{"compound": "bare Si(100), with buckled dimers (p(2×2)) versus dried amorphous SiO2, with strained, exposed Si and 1.4 free OH per nm²", "system": "initial uptake of BCl3 with no inhibitor, partial pressure of the precursor: 10 Pa", "method": "transition-state theory on HSE06-D3(BJ)//r2SCAN+rVV10 (no better than guessing on published processes)", "remark": "r2SCAN+rVV10 missed its lab check on sticking probabilities; first steps on ideal surfaces, not a film's selectivity; one patch of a glass that a learned potential made; the limits are for a further step that takes 1 s or no time; the slab has a lower form; this approach missed its lab check on selectivity; uptake on bare Si may be too high", "lower limit of log10 of the uptake rate on bare Si over that on dried SiO2 (500 °C)": 1.0, "lower limit of log10 of the uptake rate on bare Si over that on dried SiO2 (600 °C)": -0.5, "upper limit of log10 of the uptake rate on bare Si over that on dried SiO2 (500 °C)": 3.1, "upper limit of log10 of the uptake rate on bare Si over that on dried SiO2 (600 °C)": 5.4}
{"compound": "dipalladium silicide (Pd₂Si)", "space_group": "P6̄2m, no. 189", "system": "Pd vacancy defect, crystallographic position 3g, occupied by Pd in the ideal crystal", "method": "PBEsol + defect scattering theory", "remark": "not checked against measurements; the crystal distorts easily, so it may depend on the cell", "residual resistivity in the dilute limit (averaged over directions) [μΩ cm per at.%]": 12.5}
{"compound": "O⁻ formation from gaseous MnOF by electron-induced ion-pair dissociation, leaving MnF⁺", "method": "ωB97M-V//ωB97X-D3(BJ)", "remark": "not checked against measurements; spin-contaminated", "thermochemical threshold energy at 0 K [eV]": 10.49}
{"compound": "vanadium mononitride (VN)", "space_group": "P6̄m2, no. 187", "system": "Cu diffusion by exchange with a vacancy, replacing nitrogen, with a nitrogen-site vacancy as its partner", "method": "PBEsol on r2SCAN geometries", "remark": "not checked against measurements; an upper bound; activation energies built on it missed their lab check", "migration barrier (within the (001) plane) [eV]": 2.65, "upper bound on the migration barrier (in all three dimensions) [eV]": 4.33, "top of the highest hop in which the guest moves (above the lowest guest-vacancy pair) [eV]": 0.12}
{"compound": "hafnium zirconate (HfZrO₄)", "space_group": "Pc, no. 7", "system": "N interstitial, polar orthorhombic phase, Hf and Zr in alternate (001) planes, charge -2, spin 1/2, about C1 symmetry, nucleus: Zr with 1 N at 2.11 Å and 7 O at 2.14 to 2.61 Å, 2.11 Å from the atom with the most spin", "method": "HSE06", "remark": "this charge is never the stable one; the isotropic part lacks core polarization", "axial ⁹¹Zr hyperfine coupling b (A∥ = a + 2b) [MHz]": -1.30}
{"compound": "amorphous In-Ga-Zn-O (In:Ga:Zn = 2:1:2)", "system": "Ga atom (bonded to 4 O at 1.82 to 1.88 Å), quenched, defect-free, sample ID 4", "method": "HSE06 on r2SCAN geometries", "remark": "such values missed their lab check; a learned potential made the glass; the sign means little, as η is near 1", "quadrupole coupling C_Q of ⁷¹Ga [MHz]": -12.9}
{"compound": "thermal ALD of CoAl on Al/Co-terminated CoAl(110) from Co(EtCp)2, then AlI3, then H2", "system": "doses: 10 Pa for 2 s then 100 Pa for 10 s then 100 Pa for 10 s, with 5 s purges", "method": "a mean-field microkinetic model on RPBE//rev-vdW-DF2 (worse than guessing on published processes)", "remark": "this model missed its lab check; the model has no sink for the precursor's carbon, so any that stays limits growth; no growth of CoAl; that may be false, as this functional puts deposition too far uphill", "net Al growth per cycle (100 °C) [atoms/nm²]": 0.00, "net Co growth per cycle (100 °C) [atoms/nm²]": 0.00, "net Al growth per cycle (200 °C) [atoms/nm²]": 0.00, "net Co growth per cycle (200 °C) [atoms/nm²]": 0.00, "net Al growth per cycle (300 °C) [atoms/nm²]": 0.00, "net Co growth per cycle (300 °C) [atoms/nm²]": 0.00}
{"compound": "reaction OH* → H* + O* on Al-terminated RuAl(100) precovered with 20.5 O per nm²", "system": "slab area 1.07 × 10⁻¹⁴ cm² per cell", "method": "r2SCAN+rVV10//rev-vdW-DF2", "remark": "the same calculation in rev-vdW-DF2 missed its lab check on clean surfaces' barriers; the surface itself rearranges; an adsorbed state may be short-lived; the layer has a lower arrangement that the search missed; the barrier may be too high, as the path starts above the reactants' lowest state; the saddle has no imaginary mode on a rigid slab; may include a further rebuilding of the surface", "reverse activation barrier from the separately adsorbed products [eV]": 2.26}
{"compound": "bare ruthenium(0001)", "system": "reaction Hf(NMe2)4 → C8H23HfN4* + H* (by C-H scission; Hf(NMe2)4 = tetrakis(dimethylamido)hafnium) at a full inhibitor layer of butanoic acid (bound by nPrCOOH → C4H7O2* + ½ H2; 6.3 per nm²), 1.57 nm² of surface per supercell", "method": "rev-vdW-DF2//r2SCAN+rVV10", "remark": "not checked against measurements; from a constrained structure, not a true saddle; the inhibitors move aside, over an unknown barrier", "transition-state energy (relative to the separated reactants) [eV]": 7.16, "activation barrier (from the adsorbed state) [eV]": 7.64, "shift of the transition-state energy by the inhibitor (inhibited less uninhibited surface, each at its best site) [eV]": 10.00}
{"compound": "intermediate of the gas-phase ligand exchange Cu(acac)2 + AlH(CH3)2 → CuH(acac) + Al(acac)(CH3)2", "system": "doublet, with both the old and the new bonds; acac: acetylacetonate", "method": "ωB97X-D3(BJ)", "Al-O distance (bond that the reaction forms) [Å]": 1.84, "Al-O Mayer bond order (bond that the reaction forms)": 0.65}
{"compound": "diamond cubic Si", "space_group": "Fd-3m", "system": "interstitial C next to interstitial O, net spin 1 μB at charge +1 and 0 μB at charge 0", "method": "HSE06", "transition level above valence band (+1/0) [eV]": 0.38, "transition level below conduction band (+1/0) [eV]": 0.76}
{"compound": "hydroxylated monoclinic HfO2(001), with 7.6 bridging OH per nm², after adsorbing 7.6 HCl per nm²", "system": "1.05 nm² cell", "method": "r2SCAN+rVV10", "remark": "from a provisional projection", "mean ICOHP of the intact back bonds to Hf before the modification (surface O bonded to 1 H of the added atoms) [eV]": -6.67, "mean ICOHP of the intact back bonds to Hf after the modification (surface O bonded to 1 H of the added atoms) [eV]": -4.40}